{"formula": "H diffusion along the Σ9 (114)[1-10] symmetric tilt grain boundary in fcc Rh", "xc": "GGA-PBEsol", "remark": "the same calculation in r2SCAN missed its lab check", "ΔE_seg (reference: most stable solute site in bulk Rh, negative = segregation favored) [eV]": -0.20}